DFT results

atomic Cl on the Rh(111) surface, 1.8 Cl atoms/nm², most stable site | rev-vdW-DF2 | lowest of the three vibrational frequencies of Cl (host atoms fixed) 131 cm-1 | second lowest of the three Cl normal-mode frequencies in a rigid host 135 cm-1 | Cl vibrational frequency (highest of three modes, frozen lattice) 228 cm-1
one additional Cl atom incorporated in an amorphous Ta75Si25 matrix, one supercell, lowest-energy site, neighbors Ta 2.39, Ta 2.44, Ta 2.51, Ta 2.51, Ta 2.60, Ta 2.80 Å | r²SCAN (remark: a most stable site has a host atom moved to another place, and a lower one may have been missed; a learned potential made the glass) | lowest of the three Cl vibrational frequencies with host atoms fixed 219 cm-1 | middle of the three Cl normal-mode frequencies in a rigid host 240 cm-1 | Cl vibrational frequency (frozen host, highest of three modes) 342 cm-1
the transition state for diffusion of Cl into the Si-terminated C49-TiSi2(021) surface, axes a < c < b, 1.2 Cl atoms/nm², between its most stable site on the surface and that up to 2.37 Å deep | rev-vdW-DF2 (remark: the real surface would probably be partly covered by its own adatoms; the saddle leads to a state with a displaced host atom) | vibrational wavenumber of Cl in the frozen host (lower of two modes normal to the path) 252 cm-1 | wavenumber ν̃ of the higher of two localised Cl modes across the path in a static lattice 367 cm-1
an extra Cl atom in amorphous Ta4N5, in one cell, at the most stable site, with nearby atoms Ta 2.43, Ta 2.57, Ta 2.72, Ta 3.11 Å away | r²SCAN (remark: a most stable site has a host atom moved to another place, and a lower one may have been missed; a learned potential made the glass) | lowest of the three Cl vibrational frequencies with host atoms fixed 175 cm-1 | middle of the three Cl normal-mode frequencies in a rigid host 244 cm-1 | Cl vibrational frequency (frozen host, highest of three modes) 319 cm-1